Simulation summary

At the rSCAN level, AuCu3-type ThSn3 (space group Pm-3m) (-1% biaxial strain in the (001) plane) (remark: doubtful) shows an average Fermi velocity of 5.941 10⁵ m/s.